DFT results

r2SCAN+rVV10 on rev-vdW-DF2 geometries gives an ordered monolayer of the carboxylic acid C11H5F17O2 (R-COOH → RCOO* + ½ H2, R = 1H,1H,2H,2H-perfluorodecyl) on bare WC(0001), ending in W (remark: not checked against measurements; a small difference, which magnifies errors; at one density or more, a carboxylate has bent over, and binds through its carbon too) an energy change per molecule added on taking the packing density from 2.28 to 2.73 per nm² (negative if energy is released) of -3.3 eV and an energy change per molecule added on taking the packing density from 2.73 to 3.42 per nm² (negative if energy is released) of -2.5 eV.